DFT results

With HSE, we obtain for a neutral Ga vacancy (site 4 of 6) in Ga6N5Sb (Pm) (24-atom cell, from the pure elements) (remark: doubtful: it includes the strain energy of another functional's geometry) a defect formation enthalpy ΔH_f of 4.54 eV.
With HSE, we obtain for a neutral Cd antisite on the Tl site in TlCdSb (Pnma) (24 atoms per supercell, pure elements as reference) (remark: doubtful: it includes the strain energy of another functional's geometry) a defect formation enthalpy ΔH_f of 0.60 eV.
Calculations on a neutral Si vacancy defect in Mg6La2Si3 (P31m) (66 atoms per supercell, pure elements as reference) with GGA-PBEsol yield a defect formation enthalpy ΔH_f of 1.78 eV.
With r²SCAN+SOC, we obtain for a neutral Y vacancy defect (site 2 of 2) in CaY3Si8 (P-4m2) (48 atoms per supercell, pure elements as reference) (remark: doubtful: it includes the strain energy of another functional's geometry) a defect formation enthalpy ΔH_f of 3.14 eV.
Calculations on a neutral Zn antisite on the Al site in Sc3Zn9Al2 (C2/m) (28 atoms per supercell, pure elements as reference) with GGA-PBEsol yield a defect formation enthalpy ΔH_f of 0.16 eV.
With DFT-LDA, we obtain for the neutral H interstitial in Pd4Ge (Cmmm) (30-atom cell, Ge-rich growth conditions) (remark: doubtful: it includes the strain energy of another functional's geometry) a defect formation enthalpy ΔH_f of -0.61 eV.
With r²SCAN, we obtain for a neutral Cd vacancy defect (site 3 of 3) in Cd3Zn2Se4Te (Cm) (30 atoms per supercell, pure elements as reference) a defect formation enthalpy ΔH_f of 2.05 eV.
With HSE, we obtain for a neutral C vacancy defect (site 1 of 6) in Al4Hf2ZrC6 (R3m) (52 atoms per supercell, pure elements as reference) (remark: doubtful: it includes the strain energy of another functional's geometry) a defect formation enthalpy ΔH_f of 1.73 eV.
With HSE, we obtain for a neutral Ra interstitial in RaMnTeO6 (P312) (27-atom cell, from the pure elements) (remark: doubtful: it includes the strain energy of another functional's geometry) a defect formation enthalpy ΔH_f of 1.43 eV.
Calculations on a neutral Sc vacancy defect (site 1 of 2) in Sc3TiN4 (Cmmm) (32 atoms per supercell, pure elements as reference) with r²SCAN+rVV10 yield a defect formation enthalpy ΔH_f of 5.03 eV.
Calculations on a neutral Se vacancy defect (next to 6 Pb) in Pb2CdSe3 (P-3m1) (24 atoms per supercell, pure elements as reference) with PET-OMat-S (machine-learned potential) yield a defect formation enthalpy ΔH_f of 2.09 eV.
Calculations on a neutral Ba self-interstitial in Ba3CaTe4 (P2/c) (32 atoms per supercell, pure elements as reference) with r²SCAN yield a defect formation enthalpy ΔH_f of 1.70 eV.